{"formula": "4H-SiC", "case": "Ti_Si-Mg_Si complex, 4H polytype, charge -1, spin 1/2, on the quasi-cubic site of Si and the quasi-cubic site of Si, about C1 symmetry, nucleus: Si with 4 C at 1.85 to 1.89 Å, 1.85 Å from the atom with the most spin, mean of 2 alike", "xc": "DD-PBE0 on HSE06 geometries", "remark": "the isotropic part lacks core polarization", "²⁹Si a_iso [MHz]": 24.9, "anisotropic part b of the silicon-29 hyperfine interaction (where A∥ = a + 2b) [MHz]": 0.40}